RbKTiCl6 (space group F-43m) | r2SCAN (remark: doubtful) | orientationally averaged effective hole mass (harmonic average) 1.530 m_0
GaAl2P2As (space group Cm) | PBE+D3(BJ) | orientationally averaged effective hole mass (harmonic average) 0.264 m_0
GaVC2 (space group R3m) | PBEsol | orientationally averaged effective hole mass (harmonic average) 0.879 m_0 | G_VRH 58.02 GPa | Hill-averaged Young's modulus 156.8 GPa | elastic modulus C11 285.4 GPa | elastic modulus C12 146.8 GPa
BaYbPBr (space group R3m) | PBE (remark: doubtful) | orientationally averaged effective hole mass (harmonic average) 0.714 m_0